PtTe2 in P-3m1 by r2SCAN+SOC -> density of electronic states g(E) within roughly 0.4 eV on either side of the Fermi level 0.350 states/eV per atom